[r²SCAN+rVV10] 2×1-reconstructed diamond(001) surface, otherwise fully H-terminated, reaction NH3(g) → NH2* + H* (dissociative adsorption) at the two atoms of one dimer (bare C and bare C), 1.01 nm² simulation cell: N-C distance at the transition state (a bond that the reaction forms) = 1.95 Å, H-C distance at the transition state (a bond that the reaction forms) = 2.51 Å, N-H distance at the transition state (a bond that the reaction breaks) = 1.02 Å, lower bound on the transition state's imaginary frequency = 299 cm-1
[DD-PBE0 on HSE06 geometries] cassiterite (SnO2), point defect Mo(Sn), charge 0, spin 1, about C2h symmetry, nucleus: Sn with 6 O at 2.05 to 2.07 Å, 3.72 Å from the atom with the most spin, mean of 2 alike: net spin on the atom (in its Voronoi cell) = 0.003 electrons
[DFT (PBEsol)] Ti_6 cluster supported on bare rutile TiO2(110), lowest total energy among the structures sampled, no cluster-surface reaction (remark: the same calculation in r2SCAN+rVV10 missed its lab check; the intact adatom is only metastable; a larger cell may hold a lower, longer shape; rests on an intact structure that is metastable against reacting with the surface; a cluster reacted with the surface in this method; depends on the slab's thickness; the flat form isn't level): binding energy per atom against isolated adatoms (positive if bound) = -0.63 eV
[r²SCAN+rVV10] vitreous SrTiO3, reaction Sr-O + H2 → Sr-H + H-O of one molecule with one Sr-O bond, one reaction site selected for a low transition state, bond length 2.55 Å, 8 O on the attacked Sr, 2 Ti and 2 Sr on the leaving O, angles to that bond at O of 99°, 118° and 155° (remark: a learned potential made the glass; reducing the cations instead may be far more favourable; the attacked bond doesn't fully break): theoretical gap of the cell at Γ (at the transition state) = 3.58 eV, theoretical gap of the cell at Γ (in the product) = 3.00 eV
[ωB97M-V/SMD//B3LYP-D4 with no outer waters] the aqueous equilibrium [SiO2(OH)2]²⁻ + C7H6O3 ⇌ [SiO(C7H4O3)(OH)2]²⁻ + H2O, ligand, in any protonation state: salicylate (remark: not checked against measurements, and ωB97M-V/SMD's mean absolute error on binding constants is 9.3 log units): log10 of the equilibrium constant at 25 °C = 12.8, standard Gibbs energy of reaction at 25 °C = -73.3 kJ/mol
[harmonic transition-state theory on r²SCAN+rVV10//rev-vdW-DF2] reaction Ni(CH3CH(CH2)NC(CH3)NCH(CH3)CH3)(iPr-amd)* → Ni(iPr-amd)* + CH3CH(CH2)NC(CH3)NCH(CH3)CH3* on Ni/Si-terminated NiSi(010) (axes b < a < c), iPr-amd: N,N'-diisopropylacetamidinate (remark: the same calculation in rev-vdW-DF2 missed its lab check on barriers; the surface itself rearranges; no saddle, as the path falls straight to the products): log10 of the forward rate constant in s⁻¹ (200 °C) = 11.9, log10 of the forward rate constant in s⁻¹ (300 °C) = 12.0, log10 of the forward rate constant in s⁻¹ (400 °C) = 12.0
[HSE06 ΔSCF on r²SCAN+rVV10 geometries] bare AlN(10-10), Zn atom (in C2H5Zn; bonded to C, and to N of the surface) of the adsorbed product of the step ZnEt2 → ZnEt* + Et*, coverage 1.08 per nm² (remark: its lab check passed, but had no case like this; its calibration, in a metal, may not carry over; the product may have lower forms): core-level Zn 2p3/2 binding energy (from the vacuum level of the adsorbate-free surface, calibrated to one measured line) = 1027.53 eV
[PBEsol ΔSCF on r²SCAN+rVV10 geometries] bare, unpassivated (0001) surface of the α polymorph of Al2O3, surface Al atom (bonded to 3 O, and to F of the adsorbate; 0.3 Å above the adsorbate-free surface's top heavy atom; Al-O 1.71 to 1.74 Å, Al-adsorbate F 1.78 Å) beside intact adsorbed SF4, at a coverage of 0.73/nm² (remark: its lab check passed, but had no case like this; partly dissociated, with a bond stretched by over 18%; its calibration, in a metal, may not carry over; at best metastable, as a reacted form is lower): core-level Al 2p3/2 binding energy (from the vacuum level of the adsorbate-free surface, calibrated to one measured line) = 78.53 eV